Task: estimate the r²SCAN+rVV10 result for NdPt2In7 (#139).
Answer: formation energy -0.61 eV/atom

Q: What does HSE06 give for Ca2V3O8 (#12)?
A: The volume is 12.0 Å³/atom.

Q: What does r²SCAN give for the (114) surface of Au7ZnAl2 (I4/mmm) (remark: perhaps lowered by a distortion)?
A: The surface energy is 0.89 J/m2.

Task: estimate the HSE06+D3 result for CuZn2GaTe4 (I-4).
Answer: volume 26.9 Å³/atom

Task: estimate the r²SCAN result for wurtzite-stannite copper cadmium germanium sulfide (#31).
Answer: bulk modulus 76 GPa

Task: estimate the diffusion Monte Carlo on cohesion (with LDA's fixed nodes) result for ScSbTe3 (#160).
Answer: cohesive energy by diffusion Monte Carlo 3.516 eV per atom

Task: estimate the r²SCAN result for YTaSi (#129).
Answer: computed band gap 0.00 eV

Task: estimate the r²SCAN result for the (111) surface of tantalum monoboride (TaB) (#63).
Answer: work function 4.33 eV
As measured, TaB (Cmcm) has a work function of 2.9 eV.